Relaxed structures from a DFT study of these cases:
- a single Ru adatom on 4H-SiC(0001), with one H on each top Si atom
- a 2-atom Ru cluster on 4H-SiC(0001), with one H on each top Si atom
- a 3-atom Ru cluster on 4H-SiC(0001), with one H on each top Si atom

They can include metastable forms and reference structures, such as a clean host or a free molecule. Learned potentials proposed many of the starting structures, and made any amorphous part.

A slab (C48H24RuSi48), relaxed in r2SCAN+rVV10 with the first 36 atoms held:
121
Lattice="10.6518 0 0 -5.3259 9.2248 0 0 0 29.3" pbc="T T F"
H 0 0 2
H 5.326 0 2
H 2.663 1.537 2
H 7.989 1.537 2
H 0 3.075 2
H 5.326 3.075 2
H -2.663 4.612 2
H 2.663 4.612 2
H 0 6.15 2
H 5.326 6.15 2
H -2.663 7.687 2
H 2.663 7.687 2
C 0 0 3.098
C 5.326 0 3.098
C 2.663 1.537 3.098
C 7.989 1.537 3.098
C 0 3.075 3.098
C 5.326 3.075 3.098
C -2.663 4.612 3.098
C 2.663 4.612 3.098
C 0 6.15 3.098
C 5.326 6.15 3.098
C -2.663 7.687 3.098
C 2.663 7.687 3.098
Si 3.551 0 3.729
Si 8.876 0 3.729
Si 0.888 1.537 3.729
Si 6.214 1.537 3.729
Si -1.775 3.075 3.729
Si 3.551 3.075 3.729
Si 0.888 4.612 3.729
Si 6.214 4.612 3.729
Si -1.775 6.15 3.729
Si 3.551 6.15 3.729
Si -4.438 7.687 3.729
Si 0.888 7.687 3.729
C 3.55 0.001 5.619
C 0.887 1.538 5.619
C 6.216 1.532 5.612
C -1.775 3.076 5.619
C 3.55 3.074 5.615
C 0.884 4.612 5.614
C 6.214 4.613 5.615
C -1.776 6.151 5.62
C 3.551 6.15 5.614
C -4.436 7.69 5.614
C 0.889 7.685 5.618
C 3.552 9.223 5.618
Si 0.001 0 6.249
Si 2.662 1.539 6.249
Si 7.991 1.537 6.245
Si 0 3.076 6.25
Si 5.33 3.069 6.233
Si -2.664 4.614 6.249
Si 2.657 4.612 6.237
Si 0 6.149 6.249
Si 5.329 6.155 6.238
Si -2.664 7.688 6.25
Si 2.664 7.685 6.249
Si 0 9.223 6.245
C 2.662 1.541 8.137
C 7.992 1.537 8.127
C 0.002 3.076 8.138
C 5.331 3.066 8.108
C 2.658 4.614 8.115
C 7.986 4.615 8.138
C 0.001 6.148 8.135
C 5.328 6.155 8.115
C -2.665 7.687 8.138
C 2.665 7.685 8.136
C -5.325 9.223 8.136
C -0.001 9.222 8.127
Si 4.441 4.608 8.708
Si 1.776 0.002 8.773
Si 7.101 0 8.76
Si -0.885 1.536 8.77
Si 4.44 1.534 8.758
Si 1.778 3.083 8.776
Si 7.103 3.072 8.759
Si -0.89 4.612 8.773
Si 1.777 6.147 8.772
Si 7.093 6.152 8.776
Si -0.888 7.685 8.77
Si 4.44 7.685 8.773
C 4.456 4.582 10.531
C 7.1 0.001 10.64
C 1.78 0.006 10.665
C -0.884 1.535 10.663
C 4.442 1.529 10.656
C 1.778 3.088 10.689
C 7.107 3.068 10.657
C -0.895 4.611 10.665
C 1.777 6.147 10.678
C 7.09 6.154 10.689
C -0.887 7.683 10.663
C 4.44 7.684 10.679
Si 5.328 3.072 11.211
Si 0.006 0 11.286
Si 2.67 1.543 11.291
Si 7.991 1.528 11.272
Si -0.006 3.078 11.289
Si 2.715 4.626 11.26
Si 7.98 4.61 11.292
Si -0.003 6.144 11.286
Si 5.289 6.112 11.26
Si -2.662 7.694 11.288
Si 2.657 7.697 11.291
Si 0.008 9.219 11.272
H 0.011 0.01 12.776
H 5.343 0 12.762
H 2.681 1.523 12.78
H 7.981 1.522 12.762
H -0.022 3.076 12.778
H 5.322 3.078 12.821
H 7.993 4.59 12.781
Ru 4.39 4.696 12.841
H -0.013 6.144 12.776
H -2.652 7.708 12.778
H 2.6 7.793 12.77
H 3.624 6.024 13.234
H 4.298 4.846 14.442

A slab (C48H24RuSi48), relaxed in PBEsol with the first 36 atoms held:
121
Lattice="10.6518 0 0 -5.3259 9.2248 0 0 0 29.3" pbc="T T F"
H 0 0 2
H 5.326 0 2
H 2.663 1.537 2
H 7.989 1.537 2
H 0 3.075 2
H 5.326 3.075 2
H -2.663 4.612 2
H 2.663 4.612 2
H 0 6.15 2
H 5.326 6.15 2
H -2.663 7.687 2
H 2.663 7.687 2
C 0 0 3.098
C 5.326 0 3.098
C 2.663 1.537 3.098
C 7.989 1.537 3.098
C 0 3.075 3.098
C 5.326 3.075 3.098
C -2.663 4.612 3.098
C 2.663 4.612 3.098
C 0 6.15 3.098
C 5.326 6.15 3.098
C -2.663 7.687 3.098
C 2.663 7.687 3.098
Si 3.551 0 3.729
Si 8.876 0 3.729
Si 0.888 1.537 3.729
Si 6.214 1.537 3.729
Si -1.775 3.075 3.729
Si 3.551 3.075 3.729
Si 0.888 4.612 3.729
Si 6.214 4.612 3.729
Si -1.775 6.15 3.729
Si 3.551 6.15 3.729
Si -4.438 7.687 3.729
Si 0.888 7.687 3.729
C 3.55 0.001 5.621
C 0.887 1.538 5.621
C 6.217 1.532 5.612
C -1.775 3.076 5.621
C 3.55 3.074 5.615
C 0.883 4.612 5.615
C 6.215 4.613 5.615
C 3.551 6.15 5.615
C -1.775 6.151 5.621
C -4.436 7.691 5.615
C 0.889 7.685 5.619
C 3.552 9.223 5.619
Si 7.991 1.537 6.247
Si 5.33 3.068 6.234
Si 2.657 4.613 6.238
Si 5.329 6.155 6.238
Si 0 9.223 6.247
Si 0.001 -0.001 6.251
Si 2.662 1.54 6.252
Si 0 3.075 6.252
Si -2.664 4.614 6.252
Si 0 6.149 6.251
Si -2.664 7.688 6.253
Si 2.664 7.685 6.25
C 2.662 1.542 8.142
C 7.992 1.537 8.131
C 0.001 3.076 8.141
C 5.332 3.065 8.109
C -2.666 4.616 8.142
C 2.656 4.614 8.116
C 0.001 6.148 8.139
C 5.328 6.156 8.116
C -2.665 7.687 8.141
C 2.665 7.685 8.139
C -5.325 9.223 8.139
C -0.001 9.222 8.131
Si 4.441 4.608 8.707
Si 1.776 0.002 8.777
Si 7.101 0 8.765
Si -0.886 1.537 8.773
Si 4.441 1.536 8.764
Si 1.778 3.083 8.78
Si 7.102 3.072 8.764
Si -0.89 4.613 8.777
Si 1.777 6.147 8.775
Si 7.093 6.152 8.78
Si -0.887 7.685 8.773
Si 4.44 7.685 8.775
C 4.455 4.585 10.529
C 7.102 -0.001 10.648
C 1.781 0.008 10.669
C -0.884 1.535 10.666
C 4.443 1.529 10.663
C 1.776 3.088 10.695
C 7.106 3.067 10.663
C -0.897 4.612 10.669
C 1.776 6.147 10.682
C 7.089 6.156 10.695
C -0.887 7.683 10.666
C 4.441 7.685 10.682
Si 5.326 3.075 11.219
Si 0.007 0.002 11.29
Si 2.672 1.546 11.299
Si 7.991 1.527 11.279
Si -0.008 3.078 11.293
Si 2.714 4.627 11.254
Si 7.978 4.609 11.299
Si -0.005 6.145 11.29
Si 5.288 6.113 11.255
Si -2.661 7.696 11.293
Si 2.66 7.693 11.298
Si 0.008 9.218 11.279
H 0.011 0.014 12.792
H 2.682 1.524 12.8
H 7.985 1.521 12.782
H -0.03 3.074 12.796
H 7.992 4.589 12.8
Ru 4.398 4.683 12.821
H -0.017 6.147 12.792
H -2.647 7.713 12.796
H 2.612 7.775 12.793
H 0.017 9.22 12.782
H 5.316 3.093 12.861
H 3.625 6.021 13.224
H 4.306 4.844 14.426

A slab (C48H24RuSi48), relaxed in rev-vdW-DF2 with the first 36 atoms held:
121
Lattice="10.6518 0 0 -5.3259 9.2248 0 0 0 29.3" pbc="T T F"
H 0 0 2
H 5.326 0 2
H 2.663 1.537 2
H 7.989 1.537 2
H 0 3.075 2
H 5.326 3.075 2
H -2.663 4.612 2
H 2.663 4.612 2
H 0 6.15 2
H 5.326 6.15 2
H -2.663 7.687 2
H 2.663 7.687 2
C 0 0 3.098
C 5.326 0 3.098
C 2.663 1.537 3.098
C 7.989 1.537 3.098
C 0 3.075 3.098
C 5.326 3.075 3.098
C -2.663 4.612 3.098
C 2.663 4.612 3.098
C 0 6.15 3.098
C 5.326 6.15 3.098
C -2.663 7.687 3.098
C 2.663 7.687 3.098
Si 3.551 0 3.729
Si 8.876 0 3.729
Si 0.888 1.537 3.729
Si 6.214 1.537 3.729
Si -1.775 3.075 3.729
Si 3.551 3.075 3.729
Si 0.888 4.612 3.729
Si 6.214 4.612 3.729
Si -1.775 6.15 3.729
Si 3.551 6.15 3.729
Si -4.438 7.687 3.729
Si 0.888 7.687 3.729
C 3.549 0.001 5.627
C 0.887 1.538 5.627
C 6.217 1.533 5.62
C -1.775 3.077 5.627
C 3.55 3.074 5.622
C 0.883 4.612 5.622
C 6.215 4.612 5.622
C 3.551 6.15 5.622
C -1.775 6.151 5.627
C -4.435 7.691 5.622
C 0.888 7.686 5.626
C 3.552 9.224 5.626
Si 5.329 3.069 6.247
Si 0.001 0 6.263
Si 2.662 1.539 6.263
Si 7.991 1.537 6.259
Si 0 3.075 6.264
Si -2.664 4.615 6.263
Si 2.657 4.612 6.251
Si 0 6.149 6.264
Si 5.329 6.155 6.25
Si -2.663 7.687 6.265
Si 2.664 7.685 6.261
Si 0 9.223 6.258
C 7.993 1.537 8.147
C 5.332 3.065 8.128
C 2.656 4.614 8.135
C 5.328 6.156 8.135
C -0.001 9.222 8.147
C 0.002 -0.001 8.157
C 2.661 1.541 8.158
C 0.001 3.076 8.159
C -2.664 4.616 8.159
C 0.001 6.148 8.157
C -2.665 7.687 8.159
C 2.664 7.686 8.156
Si 4.441 4.608 8.73
Si 1.776 0.002 8.8
Si 7.1 0.001 8.786
Si -0.886 1.537 8.797
Si 4.44 1.535 8.784
Si 1.778 3.083 8.802
Si 7.103 3.073 8.784
Si -0.889 4.613 8.801
Si 1.777 6.148 8.798
Si 7.093 6.152 8.802
Si -0.888 7.685 8.797
Si 4.439 7.685 8.797
C 4.455 4.584 10.561
C 1.78 0.007 10.699
C 7.1 0.002 10.673
C -0.884 1.535 10.697
C 4.441 1.528 10.689
C 1.776 3.085 10.722
C 7.108 3.068 10.689
C -0.896 4.612 10.699
C 1.777 6.149 10.711
C 7.091 6.155 10.722
C -0.888 7.683 10.697
C 4.438 7.686 10.71
Si 5.327 3.072 11.248
Si 0.006 0 11.327
Si 2.671 1.544 11.333
Si 7.99 1.529 11.313
Si -0.007 3.078 11.33
Si 2.712 4.625 11.294
Si 7.979 4.61 11.333
Si -0.003 6.145 11.327
Si 5.29 6.114 11.295
Si -2.662 7.695 11.33
Si 2.657 7.698 11.332
Si 0.008 9.219 11.313
H 0.011 0.008 12.827
H 5.344 0.001 12.813
H 2.681 1.522 12.832
H 7.98 1.523 12.813
H -0.023 3.076 12.829
H 7.991 4.591 12.832
H -0.012 6.145 12.827
H -2.653 7.708 12.83
H 2.601 7.795 12.82
H 5.324 3.075 12.868
Ru 4.388 4.698 12.888
H 3.619 6.033 13.3
H 4.307 4.852 14.497
